First-principles data

NH₂/H-terminated AlN(10-10) (one NH₂ on each top-layer Al, one H on each top-layer N), Br atom (no bond to the surface; accepting 4 H bonds from N) of reacted HBr (split into Br (with no bond to the surface) and H (on N)), surface concentration Γ = 1.08 nm⁻²
functional: PBEsol ΔSCF on r2SCAN+rVV10 geometries
remark: its lab check passed, but had no case like this; other products may be lower
Br 3d5/2 BE (vs. E_vac of the adsorbate-free surface, one-point calibration to experiment): 71.82 eV

amorphous HfO₂ with 6.7 OH groups/nm², Br atom (bonded to Si; accepting an H bond from O; one of 3 alike) of intact adsorbed SiBr4, surface concentration Γ = 0.84 nm⁻²
functional: PBEsol ΔSCF on r2SCAN+rVV10 geometries
remark: its lab check passed, but had no case like this; one small patch, and a learned potential made the glass; at best metastable, as a reacted form is lower
Br 3d5/2 BE (vs. E_vac of the adsorbate-free surface, one-point calibration to experiment): 73.04 eV

bare Ge(100) slab with p(2×2) dimer buckling, Br atom (bonded to Ge of the surface; one of 2 alike) of reacted Br2 (split into 2 × Br (on Ge)), surface concentration Γ = 0.78 nm⁻²
functional: HSE06 ΔSCF on r2SCAN+rVV10 geometries
remark: its lab check passed, but had no case like this; other products may be lower
Br 3d5/2 BE (vs. E_vac of the adsorbate-free surface, one-point calibration to experiment): 73.33 eV

clean Rh(111), Br atom (bonded to Si) of intact adsorbed SiBr4, surface concentration Γ = 1.01 nm⁻²
functional: RPBE ΔSCF on r2SCAN+rVV10 geometries
remark: its lab check passed, but had no case like this; at best metastable, as a reacted form is lower; a charge-transfer final state, so the main line may lie higher
binding energy of the Br 3d5/2 photoemission line (zero at the Fermi level, calibrated using one measured line): 70.18 eV

β-Si3N4(0001) with 6.0 F and 6.0 NH per nm², Br atom (bonded to Hf; one of 4 alike) of intact adsorbed HfBr4, coverage 0.67 per nm²
functional: HSE06 ΔSCF on r2SCAN+rVV10 geometries
remark: its lab check passed, but had no case like this
Br 3d5/2 BE (vs. E_vac of the adsorbate-free surface, one-point calibration to experiment): 74.88 eV

clean C54 TiSi₂(001) surface, Br atom (bonded to Ti of the surface; one of 2 alike) of reacted SiBr4 (split into Br2Si (on Si and Ti) and 2 × Br (on Ti)), surface concentration Γ = 0.64 nm⁻²
functional: PBEsol ΔSCF on r2SCAN+rVV10 geometries
remark: its lab check passed, but had no case like this; the thin slab distorts; the surface is metastable, as it has a lower form; other products may be lower
binding energy of the Br 3d5/2 photoemission line (zero at the Fermi level, calibrated using one measured line): 68.42 eV

bare TiN(100), Br atom (bonded to Si, and to Ti of the surface; one of 4 alike) of intact adsorbed SiBr4, coverage 0.86 per nm²
functional: r2SCAN ΔSCF on r2SCAN+rVV10 geometries
remark: its lab check passed, but had no case like this; partly dissociated, with a bond stretched by over 18%; at best metastable, as a reacted form is lower
binding energy of the Br 3d5/2 photoemission line (zero at the Fermi level, calibrated using one measured line): 68.68 eV

clean Co(0001), Br atom (in BrSi; bonded to Si) of reacted SiBr4 (split into BrSi (on Co) and 3 × Br (on Co)), surface concentration Γ = 1.19 nm⁻²
functional: r2SCAN ΔSCF on r2SCAN+rVV10 geometries
remark: its lab check passed, but had no case like this; other products may be lower
binding energy of the Br 3d5/2 photoemission line (zero at the Fermi level, calibrated using one measured line): 69.33 eV

clean Cu(111), Br atom (in BrH2Si; bonded to Si, and to Cu of the surface) of reacted SiH2Br2 (split into BrH2Si (on Cu) and Br (on Cu)), surface concentration Γ = 1.14 nm⁻²
functional: RPBE ΔSCF on r2SCAN+rVV10 geometries
remark: its lab check passed, but had no case like this; other products may be lower
binding energy of the Br 3d5/2 photoemission line (zero at the Fermi level, calibrated using one measured line): 69.16 eV